[harmonic transition-state theory on RPBE//rev-vdW-DF2] the reaction SiCl3CH3* → CH3* + SiCl3* on Cu(111) (remark: a lower path, on which other bonds change too, may exist; only an estimate, as no saddle converged; further bonds break past the saddle; the reactant is unbound in this method, so this means little): log10 of the forward rate constant in s⁻¹ at 200 °C = -11.1, log10 of the forward rate constant in s⁻¹ at 300 °C = -6.8, log10 of the forward rate constant in s⁻¹ at 400 °C = -3.7